1. YIn(BO3)2 (R-3): r2SCANh E<sub>form</sub> -2.84 eV/atom
2. InZnAsSe (R3m): DFT-HSE06 E<sub>form</sub> -0.56 eV/atom
3. Cd<sub>3</sub>Se<sub>2</sub>S (Cc): vdW-DF-cx E<sub>form</sub> -0.56 eV/atom
4. MnFeAs (P-62m): DFT-r2SCAN E<sub>form</sub> -0.21 eV/atom
5. WRu4Ga3 (Im-3m): rev-vdW-DF2 E<sub>form</sub> -0.22 eV/atom
6. HfMg<sub>2</sub>Sc<sub>2</sub> (I4/mmm): DFT-r2SCAN E<sub>form</sub> -0.03 eV/atom
7. Sr2(CN2)F2 (P-3m1): DFT-HSE06 E<sub>form</sub> -2.24 eV/atom
8. sulvanite-type copper vanadium selenide: r2SCAN+rVV10 E<sub>form</sub> -0.55 eV/atom
9. RbGeH (P2<sub>1</sub>/m): DFT-r2SCAN E<sub>form</sub> -0.22 eV/atom
10. β-HfB<sub>2</sub>O<sub>5</sub>: r2SCAN0 E<sub>form</sub> -3.12 eV/atom
11. Ca4CoO6 (R-3c): r2SCAN+U E<sub>form</sub> -2.68 eV/atom
12. brownmillerite C2A: DFT-HSE06 E<sub>form</sub> -3.13 eV/atom [measured: Ca2Al2O5 (phase not stated): formation enthalpy -704 kcal/mol (298 K)]